Simulation summary

## AuZnAs (P$\bar{4}$3m, No. 215)
SCAN+rVV10 results
remark: doubtful
density of states within about 0.4 eV of the Fermi level: 0.416 states/eV per atom

## BaTiPb2O6 (F-43m)
DFT (PBEsol) results
electron effective mass: 0.37 electron masses

## AgIn$_{2}$F$_{7}$ (R$\bar{3}$m, No. 166)
vdW-DF-cx results
remark: doubtful: the gap is so narrow that the bands may be inverted
electron effective mass: 0.42 electron masses

## Ni$_{6}$AlS$_{2}$ (I4mm, No. 107)
r2SCAN meta-GGA results
volume: 12.2 Å³ per atom

## V$_{6}$Cr$_{2}$Mo$_{3}$In (Immm, No. 71), P = 6 GPa
HSE06 hybrid DFT results
density of states within about 0.4 eV of the Fermi level: 0.538 states/eV per atom

## Hg$_{3}$Zn$_{3}$SSe$_{5}$ (P3m1, No. 156)
DFT (PBEsol) results
density: 6.765 g/cm³
mean distance to the nearest neighbour: 2.498 Å
lattice constant a: 4.114 Å
lattice constant c: 20.51 Å
mean distance from the Zn site to its 4 nearest neighbours: 2.481 Å

## Zr$_{2}$TiPtS$_{8}$ (P2/m, No. 10)
rev-vdW-DF2 results
calculated smallest direct gap: 0.404 eV

## MgSc2S4 (R-3m), +5.4% shear strain between [11-20] and [1-100]
rev-vdW-DF2 results
electron effective mass: 1.38 electron masses

## V$_{2}$CoIrSi$_{2}$ (P$\bar{4}$m2, No. 115), -2% uniaxial deformation along [110]
PET-MAD-S 1.6 (machine-learned potential) results
volume: 14.3 Å³ per atom

## CuZrF6 (P-1)
SevenNet-l3i5 (machine-learned potential) results
volume: 16.2 Å³ per atom

## TaTi$_{3}$C$_{2}$Si$_{2}$ (Pmm2, No. 25), P = 9 GPa
OFR2 results
remark: doubtful: the average over energy may be far from the value at the Fermi level itself, and can even change the other way
density of states within about 0.2 eV of the Fermi level: 0.504 states/eV per atom

## ScAsS (P4/nmm)
optPBE-vdW results
formation energy: -1.44 eV per atom

## V2WFe (Fm-3m)
HSE06 hybrid DFT results
remark: without LO-TO splitting
highest zone-center phonon: 272 cm⁻¹

## PbCdS$_{2}$ (P3m1, No. 156)
DFT-LDA results
remark: doubtful
hole mass (harmonic mean over directions): 0.623 m_e

## Mo2Ir3Co3 (P-6m2)
DFT (PBEsol) results
density of states within about 0.2 eV of the Fermi level: 0.756 states/eV per atom
spin polarisation near the Fermi level: 8.82 %
largest spin moment on one atom: 0.581 μB

## Ta$_{2}$Ir$_{5}$Co (Amm2, No. 38)
HSE06 hybrid DFT results
remark: doubtful: it includes the strain energy of another functional's geometry
formation energy: -0.66 eV per atom